Task: estimate the EAM (force field) result for PtAgCuTa (space group Pmmm) (remark: without LO-TO splitting).
Answer: highest phonon wavenumber at q = 0 (without LO–TO splitting) 203 cm⁻¹

Task: estimate the PET-OMat-S (machine-learned potential) result for alpha-Zr (space group P63/mmc) (-3% biaxial strain in the (10-10) plane) (remark: without LO-TO splitting).
Answer: highest phonon wavenumber at q = 0 (without LO–TO splitting) 158 cm⁻¹

Task: estimate the SevenNet-l3i5 (machine-learned potential) result for TiSnPb₂O₆ (space group Fm3̄m) (remark: without LO-TO splitting).
Answer: highest phonon wavenumber at q = 0 (without LO–TO splitting) 761 cm⁻¹

Q: What does PET-MAD-S 1.6 (machine-learned potential) give for TlInTe (space group Pnma) (constrained to the AgTlTe lattice) (remark: without LO-TO splitting)?
A: The highest phonon wavenumber at q = 0 (without LO–TO splitting) is 162 cm⁻¹.

Q: What does PET-MAD-S 1.6+D3(BJ) (machine-learned potential) give for Hg4SeTe3 (space group R3m) (remark: without LO-TO splitting)?
A: The highest phonon wavenumber at q = 0 (without LO–TO splitting) is 164 cm⁻¹.

Q: What does MACE-MPA-0 (machine-learned potential) give for NbScO₄ (space group Cmmm) ([100] axis strained uniaxially by -0.75%) (remark: without LO-TO splitting)?
A: The highest phonon wavenumber at q = 0 (without LO–TO splitting) is 757 cm⁻¹.

Task: estimate the DFT (PBEsol) result for HfSi (space group Cmmm) (remark: without LO-TO splitting).
Answer: highest phonon wavenumber at q = 0 (without LO–TO splitting) 319 cm⁻¹

Q: What does SevenNet-l3i5 (machine-learned potential) give for PbCd2Se3 (space group Imm2) (remark: without LO-TO splitting)?
A: The highest phonon wavenumber at q = 0 (without LO–TO splitting) is 166 cm⁻¹.